Simulation summary

Compound, Space group, Theory, Result
Pd5As, C2/m, r2SCAN, elastic stiffness C11 240 GPa; elastic stiffness C12 139 GPa; elastic stiffness C13 125 GPa; elastic stiffness C22 218 GPa; elastic stiffness C23 142 GPa; elastic stiffness C33 226 GPa
Ba₅SnGe₂, I4/mcm, r2SCAN, density of states at the Fermi level 0.24 per eV per atom
Tl₃RuBr₂F₆, C2/m, r2SCAN, magnetic moment 0.00 μ_B/atom
CaMg₄Ga₂, P4₂/mnm, r2SCAN, Ca 3d partial density of states at the Fermi level per eV per Ca atom 0.42; Ga 4s partial density of states at the Fermi level per eV per Ga atom 0.044; Ga 4p partial density of states at the Fermi level per eV per Ga atom 0.84
half-Heusler VCoSn, F-43m, r2SCAN shifted to the HSE06 gap, α at 589 nm (direct transitions only) 120 per μm; ideal solar cell efficiency for a 0.5 μm thick absorber with direct absorption only 17.9 %
La₂PdAl₄Ge₂, I4/mmm, r2SCAN, per-atom electron population of the occupied La(5d) states 2.4; DOS-weighted average of E − EF over occupied La 5d states -2.33 eV; per-atom electron population of the occupied La(4f) states 0.2; DOS-weighted average of E − EF over occupied La 4f states -1.78 eV; per-atom electron population of the occupied Pd(4d) states 9.3; DOS-weighted average of E − EF over occupied Pd 4d states -4.91 eV
BaYMg₂Au₄, R3̄m, r2SCAN, elastic stiffness C11 103 GPa; elastic stiffness C12 53.5 GPa; elastic stiffness C13 41.9 GPa; elastic stiffness C33 71.7 GPa; elastic stiffness C44 23.5 GPa; elastic stiffness C14 -3.3 GPa
La₂Ir₃GaGe₄, P4̄m2, r2SCAN, La 5d partial density of states at the Fermi level per eV per La atom 0.69; La 4f partial density of states at the Fermi level per eV per La atom 0.11; Ir 5d partial density of states at the Fermi level per eV per Ir atom 0.57; Ga 4s partial density of states at the Fermi level per eV per Ga atom 0.086; Ga 4p partial density of states at the Fermi level per eV per Ga atom 0.29; Ge 4s partial density of states at the Fermi level per eV per Ge atom 0.044